Calculated properties

We ran ωB97X-D3(BJ) on gaseous Ir(NH2)⁻ (doublet, anion of: amidoiridium) and found that its iridium–nitrogen distance is 1.959 angstrom.
When the gas-phase protolysis Ir(acac)(cod) + N2H4 → Ir(NH2NH)(cod) + Hacac (Hacac: acetylacetone (enol), acac: acetylacetonate, cod: 1,5-cyclooctadiene) is calculated with ωB97X-D3(BJ), the length of the newly formed Ir–N bond in the first product is 2.01 angstrom, the Mayer's bond order for the new iridium-nitrogen bond in the first-listed product is 1.26, the charge on Ir in the first product from Hirshfeld population analysis is 0.14 e, the d(H–O) of the new bond in the second product is 1.01 angstrom and the H-O Mayer BO (bond formed, product 2) is 0.86.
We ran PBE0-D3(BJ) on gaseous Ir(Me-amd)(CO)2 (Me-amd: N,N'-dimethylacetamidinato) and found that its distance from the central Ir to the ligand N atom is 2.069 angstrom, its distance from the central Ir to the ligand C atom is 1.841 angstrom, its IAO partial charge of the central Ir atom is 0.49 e and its net atomic charge of the central iridium atom by Bader partitioning is 0.75 e.
When gaseous Ir(iPr-amd)⁺ (doublet, cation of: (N,N'-diisopropylacetamidinato)iridium) is calculated with ωB97X-D3(BJ), the centre-to-ligand Ir–N distance is 1.918 angstrom and the θ(N–Ir–N) is 66 degrees.